[DFT-r2SCAN] a-InGaZnO₄ (low density, 5.24 g/cc), O atom (bonded to 2 In and 1 Ga; 2.17 Å from the defect) at interstitial H (charge +1; as a hydroxyl; nearest metals In at 2.4 Å, In at 2.6 Å, Ga at 2.9 Å, Ga at 3.0 Å and Zn at 3.2 Å) (remark: not checked against measurements; a learned potential made the glass; without the cell's charged background, about 0.2 eV higher per unit of positive charge; with the core hole its sign may differ): initial-state O 1s binding-energy shift (relative to its element's mean in the defect-free film) = -0.39 eV, initial-state O 1s binding-energy shift (relative to the same atom without the defect) = 0.11 eV